| compound | space group | theory | remark | net spin moment [μB/atom] |
|---|---|---|---|---|
| WO3 | P31c | r2SCAN+rVV10 | - | 0.00 |
| MgHg7Te8 | R3m | r2SCAN+rVV10 | - | 0.00 |
| Cs4GeO3N2H4 | P2_1/c | DFT (r2SCAN) | - | 0.00 |
| Rh2Pd3Bi4 | I4/mmm | r2SCAN+rVV10 | - | 0.00 |
| RuMnMg2N4 | I-4 | DFT (r2SCAN) | - | 0.38 |
| Sn4TeS3 | Pm-3m | r2SCAN+rVV10 | - | 0.00 |
| Cu2Pt2Mn4N | P4/mmm | DFT (r2SCAN) | - | 0.00 |
| Ga8Co5 | Pm-3m | DFT (r2SCAN) | the magnetic order is undecided | 0.08 |
| MnHoPS | C2/m | r2SCAN+rVV10 | 4f moments left out | 0.00 |
| InRbO2 | I-42d | r2SCAN+rVV10 | - | 0.00 |
| TeO3 | Im-3 | DFT (r2SCAN) | - | 0.00 |
| Ni2ZrYSi2 | P2_1/m | DFT (r2SCAN) | - | 0.00 |
| Mn2NiSb2O10 | P4_2/mnm | r2SCAN+U | - | 0.00 |
| Co2Nb | P4/mmm | r2SCAN+rVV10 | the magnetic order is undecided | 0.96 |
| Sn2Ge2Te3 | R-3m | DFT (r2SCAN) | - | 0.00 |
| SnZnBaSe4 | P4mm | DFT (r2SCAN) | - | 0.00 |
| Cr2Te2O9 | C2/c | r2SCAN+rVV10 | - | 0.00 |
| Fe3BiO6 | P6_3/mcm | r2SCAN+U+rVV10 | - | 0.00 |
| NiSr2Si | R3m | r2SCAN+rVV10 | the magnetic order is undecided | 0.06 |
| half-Heusler TiIrAs | F-43m | DFT (PBEsol) | - | 0.00 |
| VNbS3 | P-3c1 | r2SCAN+rVV10 | - | 0.00 |
| Bi2Hg3P4 | Pm | r2SCAN+rVV10 | - | 0.00 |
| RuMg2SrH8 | P-3m1 | DFT (r2SCAN) | - | 0.00 |
| PbCdSr2 | Fm-3m | DFT (r2SCAN) | - | 0.00 |